Simulation summary

At the DFT (r2SCAN) level, Li2ScBS4 (No. 82) shows a formation energy of -1.33 eV/atom.
According to AM05, Ca2HfS4 (calcium hafnium sulfide) (No. 139) has a formation energy of -1.63 eV/atom.
At the MACE-MPA-0 (machine-learned potential) level, BaZnPt2O6 (barium zinc platinum oxide) (No. 38) shows a formation energy of -1.15 eV/atom.
At the r2SCAN+D3(BJ) level, ordered Sn0.5Si0.5S0.5Se1.5 (No. 156) shows a formation energy of -0.42 eV/atom.
According to DFT-PBEsol, K2SF4Cl2 (No. 87) has a formation energy of -1.81 eV/atom.
At the rev-vdW-DF2 level, Ba2NF (No. 166) (remark: doubtful: it includes the strain energy of another functional's geometry) shows a formation energy of -1.87 eV/atom.
According to DFT (LDA), Al3ScO6 (R-3) has a formation energy of -3.39 eV/atom.
According to rev-vdW-DF2, NaSnAs (sodium tin arsenide) (No. 186) has a formation energy of -0.34 eV/atom.
According to vdW-DF2, LiCuInAlS4 (No. 82) has a formation energy of -1.10 eV/atom.
According to DFT (r2SCAN), Hf2ZnN (hafnium zinc nitride) (No. 194) has a formation energy of -1.04 eV/atom.
Experimentally, NbGe2 (hexagonal, P6222) has a formation enthalpy of -87.1 kJ/mol (298 K, derived from disproportionation temperature and thermodynamic data). At the PET-OMat-S (machine-learned potential) level, NbGe2 (niobium germanide) (No. 70) shows a formation energy of -0.35 eV/atom.
At the RPA@r2SCAN level, the Li-Ga compound Li3Ga (No. 225) shows a formation energy of -0.20 eV/atom.
At the SevenNet-0 (machine-learned potential) level, ordered Cs0.75K0.25HO (No. 1) shows a formation energy of -1.33 eV/atom.
According to MS-PBEl, ordered TiGe0.25Si1.75 (No. 99) has a formation energy of -0.28 eV/atom.
According to DFT (LDA), ordered Mg0.5Zn0.5Se (No. 31) (remark: doubtful: it includes the strain energy of another functional's geometry) has a formation energy of -0.88 eV/atom.
According to MACE-MPA-0 (machine-learned potential), Hg2MnZnS2Se2 (No. 1) has a formation energy of -0.40 eV/atom.
At the hybrid DFT (HSE06) level, ordered Ba0.5Sr0.5Ru2GeAs0.5P0.5 (No. 38) shows a formation energy of -0.77 eV/atom.
At the hybrid DFT (HSE06) level, Ba2Bi2O7 (barium bismuth oxide) (No. 74) shows a formation energy of -1.63 eV/atom.
At the BEEF-vdW level, NiAsTe (No. 156) shows a formation energy of -0.11 eV/atom.
According to DFT (LDA), AuInS4 (gold indium sulfide) (No. 12) (remark: doubtful: it includes the strain energy of another functional's geometry) has a formation energy of -0.23 eV/atom.
According to LAK, HfTiN2O (I4mm) (remark: doubtful: it includes the strain energy of another functional's geometry) has a formation energy of -2.36 eV/atom.
At the MACE-MPA-0 (machine-learned potential) level, Y4Ir2AgAuC2 (No. 139) shows a formation energy of -0.63 eV/atom.
At the DFT-PBEsol level, Cu6Al2B (copper aluminum boride) (No. 225) shows a formation energy of 0.02 eV/atom.
At the hybrid DFT (HSE06) level, TaWN2 (tantalum tungsten nitride) (No. 26) (remark: doubtful: it includes the strain energy of another functional's geometry) shows a formation energy of -0.42 eV/atom.